Simulation summary

According to r²SCAN+U, K2VBr2F4 in Fmmm, no. 69 has a root-mean-square displacement of potassium atoms along a at 298 K of 0.149 Å, an rms vibrational amplitude of K in the b direction at 298 K of 0.170 Å, a root-mean-square displacement of potassium along the c axis at 298 K of 0.172 Å, a root-mean-square displacement of vanadium atoms along a at 298 K of 0.124 Å, an rms vibrational amplitude of V in the b direction at 298 K of 0.150 Å and a root-mean-square displacement of vanadium along the c axis at 298 K of 0.149 Å.
At the r²SCAN level, BaGa2Ge2O8 in P21/c, no. 14 shows a root-mean-square displacement of barium atoms along a at 298 K of 0.093 Å, an rms vibrational amplitude of Ba in the b direction at 298 K of 0.091 Å, a root-mean-square displacement of barium along the c axis at 298 K of 0.110 Å, a root-mean-square displacement of gallium atoms along a at 298 K of 0.086 Å, an rms vibrational amplitude of Ga in the b direction at 298 K of 0.081 Å and a root-mean-square displacement of gallium along the c axis at 298 K of 0.089 Å.
According to r²SCAN, Li4Sm3Ge4 in Immm has a root-mean-square displacement of germanium atoms along a at 298 K of 0.081 Å, an rms vibrational amplitude of Ge in the b direction at 298 K of 0.093 Å and a root-mean-square displacement of germanium along the c axis at 298 K of 0.085 Å.
According to r²SCAN+U, NaLiNi(PO4)F in P21/c, no. 14 has a root-mean-square displacement of sodium atoms along a at 298 K of 0.119 Å, an rms vibrational amplitude of Na in the b direction at 298 K of 0.117 Å, a root-mean-square displacement of sodium along the c axis at 298 K of 0.124 Å, a root-mean-square displacement of lithium atoms along a at 298 K of 0.125 Å, an rms vibrational amplitude of Li in the b direction at 298 K of 0.113 Å and a root-mean-square displacement of lithium along the c axis at 298 K of 0.100 Å.